[Boltzmann equation in r²SCAN] Cs5SiBiAs2 in Pnma: r2SCAN BTE coherent share of κ_lat at room temperature = 53.81 %, lattice thermal conductivity anisotropy ratio κ_max/κ_min at room temperature (BTE, r2SCAN) = 1.65, lattice thermal conductivity along the least conductive direction at room temperature (BTE, r2SCAN) = 0.17 W m⁻¹ K⁻¹, average phonon linewidth-to-frequency ratio at room temperature from the Boltzmann transport equation with r2SCAN = 6.54 %, average lattice thermal conductivity at room temperature (r2SCAN) = 0.22 W m⁻¹ K⁻¹
[Boltzmann equation in r²SCAN] ordered ZnTe0.5S0.5 in No. 8: r2SCAN BTE coherent share of κ_lat at room temperature = 0.82 %, lattice thermal conductivity anisotropy ratio κ_max/κ_min at room temperature (BTE, r2SCAN) = 1.27, lattice thermal conductivity along the least conductive direction at room temperature (BTE, r2SCAN) = 9.62 W m⁻¹ K⁻¹, average phonon linewidth-to-frequency ratio at room temperature from the Boltzmann transport equation with r2SCAN = 1.69 %, average lattice thermal conductivity at room temperature (r2SCAN) = 10.9 W m⁻¹ K⁻¹
[Boltzmann equation in r²SCAN+rVV10] MgAg2GeTe4 in No. 7: r2SCAN BTE coherent share of κ_lat at room temperature = 15.67 %, lattice thermal conductivity anisotropy ratio κ_max/κ_min at room temperature (BTE, r2SCAN) = 1.27, lattice thermal conductivity along the least conductive direction at room temperature (BTE, r2SCAN) = 0.57 W m⁻¹ K⁻¹, average phonon linewidth-to-frequency ratio at room temperature from the Boltzmann transport equation with r2SCAN = 4.58 %, orientation-averaged phonon thermal conductivity at room temperature from r²SCAN Boltzmann transport calculations = 0.65 W m⁻¹ K⁻¹
[Boltzmann equation in r²SCAN] HoBO3 in No. 167: r2SCAN BTE coherent share of κ_lat at room temperature = 5.00 %, lattice thermal conductivity anisotropy ratio κ_max/κ_min at room temperature (BTE, r2SCAN) = 1.03, lattice thermal conductivity along the least conductive direction at room temperature (BTE, r2SCAN) = 5.55 W m⁻¹ K⁻¹, average phonon linewidth-to-frequency ratio at room temperature from the Boltzmann transport equation with r2SCAN = 2.20 %, orientation-averaged phonon thermal conductivity at room temperature from r²SCAN Boltzmann transport calculations = 5.60 W m⁻¹ K⁻¹
[Boltzmann equation in r²SCAN+rVV10] ordered In0.75Ga0.25Sb in No. 121: r2SCAN BTE coherent share of κ_lat at room temperature = 0.75 %, lattice thermal conductivity anisotropy ratio κ_max/κ_min at room temperature (BTE, r2SCAN) = 1.10, lattice thermal conductivity along the least conductive direction at room temperature (BTE, r2SCAN) = 10.81 W m⁻¹ K⁻¹, average phonon linewidth-to-frequency ratio at room temperature from the Boltzmann transport equation with r2SCAN = 0.90 %, mean phonon thermal conductivity κ_ph at room temperature calculated using r2SCAN with van der Waals corrections = 11.57 W m⁻¹ K⁻¹
[Boltzmann equation in r²SCAN] BeAl2SiO6 in P21/c: r2SCAN BTE coherent share of κ_lat at room temperature = 3.14 %, lattice thermal conductivity anisotropy ratio κ_max/κ_min at room temperature (BTE, r2SCAN) = 1.50, lattice thermal conductivity along the least conductive direction at room temperature (r2SCAN) = 22.0 W m⁻¹ K⁻¹, average phonon linewidth-to-frequency ratio at room temperature from the Boltzmann transport equation with r2SCAN = 0.62 %, orientation-averaged phonon thermal conductivity at room temperature from r²SCAN Boltzmann transport calculations = 26.45 W m⁻¹ K⁻¹
[Boltzmann equation in r²SCAN] La4BaSi3O13 in No. 174: r2SCAN BTE coherent share of κ_lat at room temperature = 24.09 %, lattice thermal conductivity anisotropy ratio κ_max/κ_min at room temperature (BTE, r2SCAN) = 1.18, lattice thermal conductivity along the least conductive direction at room temperature (BTE, r2SCAN) = 1.83 W m⁻¹ K⁻¹, mode-averaged phonon linewidth normalized by frequency at room temperature with the r2SCAN meta-GGA = 3.4 %, average lattice thermal conductivity at room temperature (r2SCAN) = 2.05 W m⁻¹ K⁻¹
[Boltzmann equation in r²SCAN] Y3RuO6 in R-3: r2SCAN BTE coherent share of κ_lat at room temperature = 6.22 %, mode-averaged phonon linewidth normalized by frequency at room temperature with the r2SCAN meta-GGA = 1.7 %
[Boltzmann equation in r²SCAN] Li2CuVS4 in P222: r2SCAN BTE coherent share of κ_lat at room temperature = 3.44 %, ratio of the largest to the smallest principal lattice thermal conductivity at room temperature calculated with r2SCAN = 4.8, lattice thermal conductivity along the least conductive direction at room temperature (r2SCAN) = 1.99 W m⁻¹ K⁻¹, mode-averaged phonon linewidth normalized by frequency at room temperature with the r2SCAN meta-GGA = 2.6 %, orientation-averaged phonon thermal conductivity at room temperature from r²SCAN Boltzmann transport calculations = 4.53 W m⁻¹ K⁻¹
[Boltzmann equation in r²SCAN] Bi6PbO12 in No. 2: r2SCAN BTE coherent share of κ_lat at room temperature = 46.59 %, lattice thermal conductivity anisotropy ratio κ_max/κ_min at room temperature (BTE, r2SCAN) = 1.29, lattice thermal conductivity along the least conductive direction at room temperature (BTE, r2SCAN) = 0.95 W m⁻¹ K⁻¹, average phonon linewidth-to-frequency ratio at room temperature from the Boltzmann transport equation with r2SCAN = 5.43 %, average lattice thermal conductivity at room temperature (r2SCAN) = 1.05 W m⁻¹ K⁻¹
[Boltzmann equation in r²SCAN+rVV10] alphaII-vanadyl phosphate: r2SCAN BTE coherent share of κ_lat at room temperature = 3.35 %, lattice thermal conductivity anisotropy ratio κ_max/κ_min at room temperature (BTE, r2SCAN) = 3.46, lattice thermal conductivity along the least conductive direction at room temperature (BTE, r2SCAN) = 3.86 W m⁻¹ K⁻¹, average phonon linewidth-to-frequency ratio at room temperature from the Boltzmann transport equation with r2SCAN = 1.37 %, mean phonon thermal conductivity κ_ph at room temperature calculated using r2SCAN with van der Waals corrections = 10.2 W m⁻¹ K⁻¹
[Boltzmann equation in r²SCAN+rVV10] Cd2HgSeS2 in No. 36: r2SCAN BTE coherent share of κ_lat at room temperature = 10.74 %, lattice thermal conductivity anisotropy ratio κ_max/κ_min at room temperature (BTE, r2SCAN) = 1.35, lattice thermal conductivity along the least conductive direction at room temperature (BTE, r2SCAN) = 0.85 W m⁻¹ K⁻¹, average phonon linewidth-to-frequency ratio at room temperature from the Boltzmann transport equation with r2SCAN = 3.58 %, orientation-averaged phonon thermal conductivity at room temperature from r²SCAN Boltzmann transport calculations = 0.98 W m⁻¹ K⁻¹